Q: What does GGA-PBEsol give for Ge1 Pb1 Si5 Sn1 (Cm, monoclinic) (remark: doubtful: the cell and its end members may not have kept one structure)?
A: The ΔH_mix relative to SnGeSi6 (P-42m) and SnGePb6 (P-42m) is 95.13 meV per atom.

Task: estimate the PET-OMAD-S (machine-learned potential) result for Ge1 Pb5 Si1 Sn1 (P222, orthorhombic) (remark: doubtful: the cell and its end members may not have kept one structure).
Answer: ΔH_mix relative to SnGeSi6 (P-42m) and SnGePb6 (P-42m) 86.89 meV per atom